Calculated properties

gas-phase reaction Rh(thd)(C2H4)2 → Rh(thd)(C2H4) + C2H4, thd: 2,2,6,6-tetramethyl-3,5-heptanedionato
functional: ωB97M-V//PBE0-D3(BJ)
remark: not checked against measurements
bond dissociation enthalpy at 298 K: 164.4 kJ mol⁻¹
Gibbs energy change on reaction at 298 K and 1 bar: 110 kJ mol⁻¹
Gibbs energy change on reaction at 500 K and 1 bar: 73 kJ mol⁻¹
Gibbs energy change on reaction at 700 K and 1 bar: 37 kJ mol⁻¹

perovskite-structured SrHfO3, (111) film at 0% biaxial strain, space group Pnma, pseudocubic axes a ≤ b ≤ c, single domain at 0 K and fixed strain
functional: PBEsol
remark: not checked against measurements
ΔD/(ε0 ΔE) normal to the film between E = ±1 MV/cm: 31.4
induced out-of-plane polarisation at a field of 1 MV/cm: 2.70 μC/cm2
stored energy density U (E = 1 MV/cm, out of plane): 1.35 J/cm³

w-aluminum nitride, Ti-H pair (Ti(Al)–H(i)), charge 0, Cs symmetry, local vibrational mode: the 3rd highest of 3
functional: r2SCAN
H→D isotope shift of the defect's harmonic vibrational frequency: -331.8 cm-1
harmonic frequency ratio r = ω(H)/ω(D) for deuterium substitution of the defect's hydrogen: 1.357

amorphous In-Zn oxide (In:Zn = 1:3), O atom (bonded to 1 In and 3 Zn; 2.58 Å from the defect) at interstitial H (charge -1; as H on metal; nearest metals Zn at 1.8 Å, Zn at 1.9 Å, In at 2.1 Å, Zn at 2.9 Å and Zn at 3.0 Å)
functional: r2SCAN
remark: not checked against measurements; a learned potential made the glass; usually not the lowest form at this charge; without the cell's charged background, about 0.2 eV higher per unit of positive charge; with the core hole its sign may differ
initial-state O 1s core-level binding energy shift relative to the O average in the defect-free film: -0.10 eV
initial-state O 1s core-level binding energy shift relative to the same atom in the defect-free structure: -0.07 eV

SiF2I(a) → SiFI(a) + F(a) on the (110) face of CsCl-prototype RuSi terminated by both Ru and Si
functional: harmonic transition-state theory on r2SCAN+rVV10//rev-vdW-DF2
remark: the same calculation in rev-vdW-DF2 missed its lab check on barriers
log10 of the rate constant of the forward reaction in s⁻¹ at 200 °C: -2.1
log10 of the rate constant of the forward reaction in s⁻¹ at 300 °C: 0.5
log10 of the rate constant of the forward reaction in s⁻¹ at 400 °C: 2.3
log10 of the backward rate constant in site⁻¹ s⁻¹ at 300 °C and unit coverages: 10.7

near-interface Al dangling bond back-bonded to three N for Si3N4 on polar Al0.25Ga0.75N faces, 0.7 Å into the Al0.25Ga0.75N from interface 1, the metal face, (0001), of Al0.25Ga0.75N against Si3N4, total charge 0, reaction: Al• + H2 → Al-H + H
functional: LC-ωPBE
remark: one path at one site in one model; the H2 is bound to the site; the released atom ends up bonded, not free; not checked against measurements
activation energy of the forward reaction: 0.48 eV
reverse reaction barrier: 1.27 eV
reaction energy: -0.79 eV

diamond (carbon), substitutional F impurity (FC), charge 0, spin 3/2, about C3v symmetry, nucleus: C with 4 C at 1.54 to 1.55 Å, 2.53 Å from the atom with the most spin, mean of 3 alike
functional: DD-PBE0 on HSE06 geometries
remark: a state with opposed spins is lower; not HSE06's ground state
isotropic HFCC for ¹³C: 4.74 MHz
axial component b of the carbon-13 hyperfine tensor (A∥ = a + 2b): -0.40 MHz
spin density integrated over the atom's Voronoi cell: 0.018 electrons

borosilicate glass (Si30B8O72 model, Si:B = 15:4), reaction B-O + HF → B-F + H-O of one molecule with one B-O bond, one representative bond, r = 1.36 Å, attacked atom B (neighbors O ×3), leaving atom O (neighbors B ×1, Si ×1, bond angle 125°)
functional: PBE0-D3(BJ) on r2SCAN+rVV10 geometries
remark: the glass is a bond-switching model; the attacked bond doesn't fully break
calculated transition-state band gap at Γ: 8.28 eV
calculated band gap Eg of the simulation cell (Γ point, product): 8.08 eV

TaAl3 (tantalum trialuminide) [No. 139], (001) slab, D022 structure, 17.0 Å slab, relaxed in the 1×1 cell, cut between atomic planes 2.12 Å apart, with Al outermost on one side and Ta and Al on the other, on the side cut with Al outermost, for the Ta atom 2.07 Å below the outermost atom
functional: r2SCAN
atomic displacement along the outward surface normal from the bulk-truncated position: 0.03 Å
in-plane displacement from the bulk position: 0.00 Å
Bader effective charge Q: -1.38 e
minimum Ta-Al distance: 2.711 Å

amorphous In-Ga-Zn oxide (In:Ga:Zn = 2:1:3), O atom (bonded to 3 In and 1 Zn; 2.89 Å from the defect) at an O vacancy (charge +2; the missing O was bonded to 1 In, 1 Ga and 2 Zn; nearest metals Zn at 1.8 Å, In at 2.1 Å, Zn at 2.5 Å, Ga at 2.7 Å and Zn at 3.1 Å)
functional: r2SCAN
remark: such values missed their lab check; a learned potential made the glass; includes a lasting rearrangement of the glass
¹⁷O quadrupole coupling constant (C_Q): -2.24 MHz
asymmetry parameter of the nuclear quadrupole interaction: 0.26

vapor-phase conversion of Pt(CH2CHCH2)2 and AlCl3 into Pt(CH2CHCH2)Cl and Al(CH2CHCH2)Cl2 by exchange of ligands
functional: transition-state theory with Eckart tunneling on ωB97M-V//ωB97X-D3(BJ)
remark: not checked against measurements; in ωB97M-V at 300 °C it's limited by the products' separation, so only an upper bound; overstated, as the saddle lies below the reactants
log10 of the fraction of collisions leading to reaction at 100 °C (high-pressure limit): -14.1
log10 of the fraction of collisions leading to reaction at 200 °C (high-pressure limit): -10.7
log10 of the fraction of collisions leading to reaction at 300 °C (high-pressure limit): -8.5
log10 of the fraction of collisions leading to reaction at 400 °C (high-pressure limit): -7.0

PtAl [P213], off-center C on Pt's site
functional: PBEsol
remark: not checked against measurements
formation energy above that of the most favorable C site, at the Pt-rich extreme where the formation energy of a native defect falls to zero: 1.78 eV
formation energy above that of the most favorable C site, at the Al-rich extreme where the formation energy of a native defect falls to zero: 0.00 eV
formation energy relative to the most stable C site, at the midpoint of the chemical potential range: 0.68 eV

180° domain wall on the (010) plane of Pca2_1 HfO2, tetragonal mode not reversed, polar layers shifted ½ cell, strain ⊥ P: 0% along a, -3% along b
functional: PBEsol
remark: not checked against measurements
domain wall energy: 463.3 mJ/m²
DW motion barrier for a uniform one-step displacement of the whole wall, O confined to its cation tetrahedron: 92.3 mJ/m²
polarisation jump ΔP across the wall, oxygen not leaving its cation tetrahedron: 119.1 μC/cm2

InGaZnO4 in a low-density amorphous state at 4.75 g/cm³, O atom (bonded to 2 In and 2 Zn; 3.52 Å from the defect) at interstitial H (charge +1; as a hydroxyl; nearest metals In at 2.8 Å, In at 2.8 Å, Ga at 2.8 Å, In at 2.9 Å and Ga at 2.9 Å)
functional: LAK on r2SCAN geometries
remark: such values missed their lab check; a learned potential made the glass
¹⁷O quadrupole coupling constant (C_Q): -2.71 MHz

nitrogen substituting for oxygen in amorphous indium gallium zinc oxide (In:Ga:Zn = 2:1:2), threefold O site in the pristine host, with Ga at 1.80 Å, Zn at 1.96 Å and In at 2.10 Å
functional: r2SCAN
remark: a learned potential made the glass; not checked against measurements, and a related check on crystals missed; one site in one model
transition level ε(1-/1+) measured from the VBM: 0.46 eV

amorphous AlN with one added Mo atom, charge state +3, averaged over the lowest-energy site in each cell
functional: r2SCAN
remark: this method missed its lab check; a learned potential made the glass
separation of the molybdenum atom from its closest neighbor: 1.88 Å